DFT results

* ZrPd4Al3 (R-3m): r2SCAN density of electronic states g(E) within roughly 0.4 eV on either side of the Fermi level 0.509 states/eV per atom
* Mg2Pd5P2 (P4/mmm), Au substituting for Pd (14-fold site), 1 in 20: r2SCAN+SOC density of electronic states g(E) within roughly 0.4 eV on either side of the Fermi level 0.217 states/eV per atom
* Sr2Cu4GaSn3 (P-4m2), neutral Ga-on-Sn antisite (Ga_Sn) (4-fold site), 30-atom supercell, referenced to the pure elements: optB88-vdW (remark: doubtful: it includes the strain energy of another functional's geometry) ΔE_f -0.31 eV
* PtAg3 (Pm-3m), Pt-site Lu (Lu_Pt), 1/8 substitution: BEEF-vdW reflectivity at 589 nm 65.54 %, n(589 nm) 1.769, k (589 nm) 3.587, n(193 nm) 1.147, k (193 nm) 1.390
* SrAuBi (P63mc), (11-20) facet, 12.1 Å thick layer: r2SCAN (remark: doubtful: it includes the strain energy of another functional's geometry) surface energy σ 0.64 J/m^2
* La2CoCuC (P4/mmm), Ag substituting for Cu, 1 in 6: MS0 density of electronic states g(E) within roughly 0.4 eV on either side of the Fermi level 0.548 states/eV per atom
* Ba2SiO4 (P21/m), (010) surface, 5.7 Å film: HLE16 calculated minimum vertical band gap 4.263 eV
* Zr2PtPdGa2 (P-6m2), neutral vacancy on the Zr sublattice (V_Zr), supercell of 36 atoms: PBEsol density of electronic states g(E) within roughly 0.4 eV on either side of the Fermi level 0.608 states/eV per atom